Formula	Symmetry	System	Theory	Remark	Result
(111) L12 Cu₃Zn surface	-	4.2 Å film	MACE-MPA-0 (machine-learned potential)	-	surface energy per unit area 1.0 J m-2
TiTaIn₂	P4/mmm	-	SevenNet-0 (machine-learned potential)	-	cell volume per atom 19 Å^3/atom
rhombohedral LaAlO₃	-	substitutional Ti impurity at the La site (Ti_La), 1 in 8	MS0	doubtful: it includes the strain energy of another functional's geometry	ΔE_sub 4.1 eV
3R-MoS2	R3m	Si substituting for Mo, 1 in 12	rVV10	doubtful: the moment doesn't fit the electron count, so bands are partly filled on this k-mesh	total magnetic moment per cell 1.873 μB; highest spin moment of any atom 0.226 μB
(11-20) HfZr₂TiN₄ surface	P3m1	7.7 Å film	hybrid DFT (HSE06)	-	density of electronic states g(E) within roughly 0.2 eV on either side of the Fermi level 0.366 states/eV per atom
Ba₄Mg₄Al₃Ga	I4mm	-	DFT (r2SCAN)	-	mass per unit volume 3.448 g/cm3; mean nearest-neighbour distance 3.134 Å; length of lattice vector a 6.866 Å; unit cell dimension c 16.29 Å; average distance from Ga to its 4 nearest neighbors 2.886 Å; average distance from Al to its 4 nearest neighbors 2.927 Å
YIr₄Ga₆	-	film, in (001) orientation,, about 9 Å thick (on the ordered crystal's own axes), with Cd for the outermost Ga	sX-LDA	doubtful: this k-mesh is coarse for a metal	vacuum work function 4.2 eV
Ca₅ZnO₆	C2/m	-	hybrid DFT (HSE06)	-	theoretical largest energy gap near the Fermi level 5.147 eV; theoretical energy separation between the highest filled and lowest empty states 5.147 eV
ScMo2Fe9	R-3m	neutral Mo vacancy, 36-atom cell	DFT (r2SCAN)	doubtful	density of electronic states g(E) within roughly 0.4 eV on either side of the Fermi level 0.738 states/eV per atom; near-E_F spin polarization 5.98 %; highest spin moment of any atom 2.478 μB
TiO₂-II	Pbcn	substitutional Y impurity at the Ti site (Y_Ti), 1 in 8	optB88-vdW	-	total magnetic moment per cell 0.985 μB; highest spin moment of any atom 0.198 μB
Y₄ZnSe₃	I4/mmm	neutral Se vacancy (V_Se) (site 1 of 2), 32-atom cell	DFT (r2SCAN)	-	density of electronic states g(E) within roughly 0.4 eV on either side of the Fermi level 0.499 states/eV per atom
Cs₄SrSn₃Se₉	R3	neutral Cs vacancy (V_Cs) (8-fold site), 34-atom cell	DFT-PBEsol	-	theoretical largest energy gap near the Fermi level 1.580 eV; theoretical energy separation between the highest filled and lowest empty states 0.000 eV